DFT results

## Fe5Ga2Si [I4/mmm, #139]
DFT (r2SCAN) results
mass density: 7.58 g/cm3
signed distance to the hull of all other phases (positive above): 47 meV atom⁻¹
cohesive energy: 4.33 eV atom⁻¹
total DOS at the Fermi energy: 0.55 per eV per atom